Computed values

| formula | symmetry | case | functional | remark | result |
|---|---|---|---|---|---|
| (30$\bar{3}$2)-oriented hexagonal DyNiTl surface | P$\bar{6}$2m, #189 | NM calculation | DFT (r2SCAN) | - | work function Φ 3.63 eV |
| GdAg7Mn7InF48 | P1 | - | r²SCAN+U | the magnetic order is undecided | energy of the lowest non-ferromagnetic order relative to the ferromagnetic state -12 meV per magnetic atom |